{"formula": "clean monoclinic ZrO2(-111) surface", "case": "P atom (bonded to 3 H, and to Zr of the surface) of intact adsorbed PH3, adsorbate coverage of 0.75 per nm²", "xc": "r2SCAN ΔSCF on r2SCAN+rVV10 geometries", "remark": "not checked against measurements", "ΔE_B(P 2p3/2) relative to P bound to 3 H in PH3(g) [eV]": -0.53, "P 2p3/2 CLS in the initial-state approximation, relative to P bonded to 3 H in an isolated PH3 molecule [eV]": 1.04, "final-state relaxation contribution to the P 2p3/2 chemical shift from phosphorus bonded to 3 hydrogen atoms in the free PH3 molecule [eV]": -1.57}
{"formula": "gaseous CoF(CO)3", "case": "name: tricarbonylfluorocobalt", "xc": "binary-encounter-Bethe (BEB) theory on G0W0 levels//ωB97X-D3(BJ)", "remark": "not checked against measurements; a ground state's spin is unsure", "total electron ionization (EI) cross-section maximum [Å²]": 13.7, "energy of the electron-impact ionisation cross-section maximum [eV]": 106}
{"formula": "c-BAs", "case": "point defect Mo_B, neutral charge state, 1 unpaired electron, defect concentration 1 × 10²⁰ cm⁻³", "xc": "HSE06 (partly with r2SCAN force constants) + T-matrix and Boltzmann transport", "remark": "the same calculation in r2SCAN missed its lab check; leaves out scattering by the defect's spin or reorientation; rough, as its electronic state depends on the k-points", "mean phonon-defect scattering rate τ⁻¹ at 1.5 THz from the mass perturbation V_M alone [ns⁻¹]": 0.33, "mean phonon-defect scattering rate τ⁻¹ at 2 THz from the mass perturbation V_M alone [ns⁻¹]": 1.3, "mean phonon-defect scattering rate τ⁻¹ at 3 THz from the mass perturbation V_M alone [ns⁻¹]": 14, "mean phonon-defect scattering rate τ⁻¹ at 4 THz from the mass perturbation V_M alone [ns⁻¹]": 93, "mean phonon-defect scattering rate τ⁻¹ at 6 THz from the mass perturbation V_M alone [ns⁻¹]": 32, "mean phonon-defect scattering rate τ⁻¹ at 8 THz from the mass perturbation V_M alone [ns⁻¹]": 30}
{"formula": "HCN* → CH* + N* on Al/Cu-terminated η2-CuAl(001) (axes b < c < a)", "xc": "harmonic transition-state theory on rev-vdW-DF2", "remark": "this method missed its lab check on barriers; the barrier may be too low, as DFT didn't follow the whole path", "log10 of the rate constant of the forward reaction in s⁻¹ at 200 °C": -5.1, "log10 of the rate constant of the forward reaction in s⁻¹ at 300 °C": -2.0, "log10 of the rate constant of the forward reaction in s⁻¹ at 400 °C": 0.2, "log10(k_rev/s⁻¹) at 300 °C, per site at unit coverages": -2.3, "common logarithm of the reaction probability per molecule striking the surface from the gas at 300 °C": -6.6}
{"formula": "unsupported 6-cation-layer slab model of the (11-20) surface of α-Al2O3 (corundum, R-3c)", "case": "indexing cell: 4.8 × 4.8 × 13.0 Å, surface substitution: O → 2 Cl, count on each face: 1 per 36 Å² cell", "xc": "r2SCAN+rVV10", "remark": "not checked against measurements", "⟨M–Cl⟩ bond length of 2-coordinated surface Cl atoms [angstrom]": 2.34, "average Bader charge on surface Cl atoms bonded to 2 cations [e]": -0.82, "⟨M–O⟩ bond length of 3-coordinated surface O atoms [angstrom]": 1.82, "average Bader charge on surface O atoms bonded to 3 cations [e]": -1.66, "⟨M–O⟩ bond length of 4-coordinated surface O atoms [angstrom]": 1.97, "average Bader charge on surface O atoms bonded to 4 cations [e]": -1.68}
{"formula": "amorphous In-Zn-O with In:Zn = 1:5", "case": "mean spectrum of 8 random O atoms, melt-quench model no. 5, without defects, 1 eV smearing, energy calibration from the experimental ZnO peak position", "xc": "LAK with a full core hole on r2SCAN geometries", "remark": "such values missed their lab check; a learned potential made the glass", "X-ray absorption onset E_onset at the O K edge (0.25 Mb criterion) [eV]": 531.85, "O K-edge absorption centroid position in the 528–548 eV window [eV]": 538.45, "position of the 1st of 2 absorption peaks at the O K edge [eV]": 534.7, "energy of the 2nd of 2 peaks in the O K-edge XANES [eV]": 537.3}
{"formula": "SiF4 + CH3C(O)OH → SiF3OC(CH3)(O) + HF (gas-phase protonolysis)", "xc": "transition-state theory with Eckart tunneling on PBE0-D3(BJ)//ωB97X-D3(BJ)", "remark": "the same calculation in ωB97M-V missed its lab check on rates; part of the path wasn't followed, so the barrier may be higher", "base-10 logarithm of the limiting high-pressure rate constant k_∞ in cm³ molecule⁻¹ s⁻¹ at 100 °C": -19.2, "base-10 logarithm of the limiting high-pressure rate constant k_∞ in cm³ molecule⁻¹ s⁻¹ at 200 °C": -18.2, "base-10 logarithm of the limiting high-pressure rate constant k_∞ in cm³ molecule⁻¹ s⁻¹ at 300 °C": -17.5, "base-10 logarithm of the limiting high-pressure rate constant k_∞ in cm³ molecule⁻¹ s⁻¹ at 400 °C": -16.9}
{"formula": "gaseous TiCl4(py)", "case": "name: tetrachloro(pyridine)titanium", "xc": "r2SCAN-D4//ωB97X-D3(BJ)", "remark": "not checked against measurements; an electronic state is unsure", "EA_v [eV]": 1.82}
{"formula": "MFM capacitor of tetragonal (P4mm) KNbO3 (001) with its TiN(001) top and bottom electrodes shorted", "case": "16 cation planes thick, ending in NbO2 below and KO above, rock-salt TiN strained to fit the film, started as one domain, polarized away from the top interface", "xc": "PBEsol on r2SCAN+rVV10 geometries", "remark": "the same calculation in HSE06 missed its lab check; the electrode is strained by up to 6.0%; sensitive to the k-mesh; carriers spilled into the film in r2SCAN+rVV10, so barriers and fields reflect a pinned band edge, not the interface", "electron injection barrier at the electrode from which the polarization points away [eV]": -0.43, "n-type SBH (polarization into the interface) [eV]": -0.34, "Φ_p (P pointing away from the interface) [eV]": 1.98, "hole injection barrier at the electrode to which the polarization points [eV]": 1.89}
{"formula": "hydrogenated a-SiCN containing 21 atom % H (Si46N32C26H28 supercell)", "case": "reaction Si-H + H2 → Si-H + H2 of one molecule with one Si-H bond, at one 1.46 Å bond picked as typical, with the attacked Si bonded to 1 H and 3 N, and the leaving H to 1 Si, before the molecule comes", "xc": "r2SCAN+rVV10", "remark": "the glass is a bond-switching model", "attacked-Si Bader charge [e]": 2.98, "leaving H Bader charge [e]": -0.67}
{"formula": "AlI3 adsorbed on Al/Rh-terminated RhAl(110) precovered with 15.8 Rh per nm²", "case": "1.01 nm² cell", "xc": "rev-vdW-DF2", "remark": "this method missed its lab check on clean surfaces; the surface itself rearranges; a bond is so stretched that an adsorbate may be little more than its pieces; an adsorbed state may be short-lived; it may split as it lands; a ligand has nearly left the adsorbed molecule", "E_ad (negative = bound) [eV]": -5.03}
{"formula": "wurtzite ZnO", "case": "Mg_Zn-Li_i complex, charge +1, Cs symmetry, atom: the defect's Mg, with 4 O as neighbours", "xc": "r2SCAN meta-GGA", "Einstein wavenumber ν̃_E in the stiffest direction with the remaining atoms held fixed [cm^-1]": 397, "ν̃_E (intermediate-stiffness axis, all other atoms fixed) [cm^-1]": 386, "single-atom vibrational frequency in the softest direction with all other atoms frozen [cm^-1]": 375}
{"formula": "4H-SiC", "sg": "P63mc", "case": "Al on Si's site next to Si on C's site, on the quasi-cubic site of C and the quasi-cubic site of Si, net spin 1 μB at charge 0 and 0 μB at charge -1", "xc": "DD-r2SCAN", "remark": "the pair isn't bound at some charges", "(0/-) defect level above the top of the valence band [eV]": 1.60, "(0/-) defect level below the bottom of the conduction band [eV]": 1.90}
{"formula": "the reaction BH2N(C(CH3)(NCH3))(CH3)* → BHN(C(CH3)(NCH3))(CH3)* + H* on Ru(0001)", "xc": "harmonic transition-state theory on optB88-vdW//rev-vdW-DF2", "remark": "the same calculation in rev-vdW-DF2 missed its lab check on barriers; a lower, chelated state may have been missed", "log10 of the rate constant of the forward reaction in s⁻¹ at 200 °C": 12.1, "log10 of the rate constant of the forward reaction in s⁻¹ at 300 °C": 12.4, "log10 of the rate constant of the forward reaction in s⁻¹ at 400 °C": 12.6}
{"formula": "(101)-oriented alpha-cristobalite SiO2 with 4.9 Q3 Si-OH surface sites per nm²", "case": "band of the Mo-O stretch of O bonded to Mo and Si (mixed with the Si-O stretch of O bonded to Mo and Si; one mode per cell) at the reacting site before the step O-MoCl4* + AlEt3 → O-MoEtCl3* + AlEt2Cl (earlier: MoCl5 binds at O-H and loses Cl as HCl), 1.6 nm² surface cell", "xc": "r2SCAN+rVV10", "remark": "not checked against measurements", "infrared intensity per cell for polarization perpendicular to the surface [km/mol]": 370}
{"formula": "amorphous Ga-Zn-O with Ga:Zn = 1:2", "case": "O atom (bonded to 1 Ga and 2 Zn; 2.39 Å from the defect) at interstitial H (charge -1; as a hydroxyl; nearest metals Ga at 2.5 Å, Zn at 2.6 Å, Ga at 2.7 Å, Zn at 2.7 Å and Zn at 2.7 Å)", "xc": "LAK on r2SCAN geometries", "remark": "such values missed their lab check; a learned potential made the glass; metals trap two of the electrons, and in HSE06 such forms are almost never as stable as charge +1", "nuclear quadrupole coupling constant C_Q of ¹⁷O [MHz]": 4.07}
{"formula": "short-circuited V(111)/Hf0.5Zr0.5O2(001)/V(111) capacitor with a polar Pca2_1 film", "case": "8 cation planes thick, ordered alloy, bcc V strained to fit the film, abrupt single-domain model, polarization counted from cubic fluorite, planes counted from the interface that the polarization points away from", "xc": "r2SCAN+rVV10", "remark": "not checked against measurements; an electrode reconstructed", "cation ⟨q_Bader⟩ in cation layer 1 [e]": 2.36, "cation ⟨q_Bader⟩ in cation layer 2 [e]": 2.66, "cation ⟨q_Bader⟩ in cation layer 3 [e]": 2.67, "cation ⟨q_Bader⟩ in cation layer 4 [e]": 2.67, "cation ⟨q_Bader⟩ in cation layer 5 [e]": 2.67, "cation ⟨q_Bader⟩ in cation layer 6 [e]": 2.67}
{"formula": "surface reaction MoOF4_ads → MoF4_ads + O_ads on Mo(110) with 10.7 × 10¹⁴ cm⁻² of preadsorbed F", "case": "supercell area of 1.12 nm²", "xc": "harmonic transition-state theory on RPBE//rev-vdW-DF2", "remark": "the layer rearranges into a higher form than its reference, and a lower one may exist; an adsorbed state may be short-lived; the layer has a lower arrangement that the search missed; the barrier may be far too high, as the top wasn't joined to the reactant; no saddle, as the path falls straight to the products; may be too fast, as any rise to the separated fragments isn't counted", "log10 of the rate constant of the forward reaction in s⁻¹ at 200 °C": 7.2, "log10 of the rate constant of the forward reaction in s⁻¹ at 300 °C": 8.2, "log10 of the rate constant of the forward reaction in s⁻¹ at 400 °C": 8.9}
{"formula": "gaseous C6H5Cl", "case": "name: chlorobenzene", "xc": "binary-encounter-Bethe (BEB) theory on G0W0 levels//ωB97X-D3(BJ)", "remark": "not checked against measurements", "total cross section for ionization by electron impact at 70 eV [Å²]": 17.0, "total cross section for ionization by electron impact at 100 eV [Å²]": 16.4, "total cross section for ionization by electron impact at 200 eV [Å²]": 12.9, "total cross section for ionization by electron impact at 500 eV [Å²]": 7.47, "total cross section for ionization by electron impact at 1000 eV [Å²]": 4.51}
{"formula": "[Ru(C2H5O7P2)(OH)(H2O)2] dissolved in water", "case": "octahedral, triplet, ligand bound by 1 alcohol O and 2 phosphoryl O, protonated at phosphoryl O ×2; ligand, in any protonation state: 1-hydroxyethane-1,1-diphosphonate", "xc": "B3LYP-D4/C-PCM with no outer waters", "r(Ru–O), ligand alcohol [angstrom]": 1.920, "shortest Ru–O(phosphoryl) bond length [angstrom]": 2.001, "maximum Ru–O_phosphoryl distance [angstrom]": 2.038, "d(Ru–OH) [angstrom]": 1.899, "shortest Ru–O_w bond distance [angstrom]": 2.091, "Ru–H2O bond length (max) [angstrom]": 2.112}
{"formula": "monoclinic HfO2", "sg": "P21/c, no. 14", "case": "Si_Hf-W_Hf complex, charge +1, spin 1/2, about C1 symmetry, nucleus: O with 1 W at 2.00 Å and 2 Hf at 2.07 to 2.15 Å, 2.0 Å from the atom with the most spin", "xc": "HSE06 hybrid DFT", "¹⁷O principal hyperfine coupling constant (smallest in magnitude) [MHz]": 6.32, "¹⁷O HFC principal value A_ii (second largest in magnitude) [MHz]": 7.86, "¹⁷O A-tensor eigenvalue of largest magnitude [MHz]": -9.78, "core-polarisation term of the isotropic ¹⁷O HFCC [MHz]": 2.39}
{"formula": "bare rutile GeO2(110)", "case": "ordered monolayer of the sulfonic acid C12H26O3S (R-SO3H → RSO3* + H*, R = dodecyl, H* on a surface anion)", "xc": "rev-vdW-DF2", "remark": "this kind of calculation missed its lab check; sensitive to the slab's thickness; at one density or more, not every molecule is bonded to the surface", "most favourable monolayer density in terms of energy per molecule (of 2.8, 3.74 and 4.2) [molecules/nm²]": 2.80}
{"formula": "gaseous CuCl(py)", "case": "name: chloro(pyridine)copper", "xc": "G0W0@ωB97X-D3(BJ)//ωB97X-D3(BJ)", "remark": "not checked against measurements", "binding energy of occupied level 19, counted from the highest, with levels of like energy grouped [eV]": 25.5, "binding energy of occupied level 20, counted from the highest, with levels of like energy grouped [eV]": 26.5, "binding energy of occupied level 21, counted from the highest, with levels of like energy grouped [eV]": 30.6}
{"formula": "SrTiO3 in the perovskite structure with 4 Nd and 4 Al substituting for Sr and Ti, respectively, per 8 f.u.", "case": "single SQS, fully relaxed, space group Cc, pseudocubic a ≤ b ≤ c", "xc": "r2SCAN+rVV10", "remark": "not checked against measurements; omits the quantum motion that keeps real SrTiO3 non-polar; includes local shifts around the defects", "mean polar displacement Δ_Ti along a [angstrom]": 0.009, "mean Ti polar displacement along the b axis [angstrom]": 0.010, "average Ti polar off-centering along c [angstrom]": 0.010, "ionic polarization calculated from formal charges [μC/cm2]": 1.0}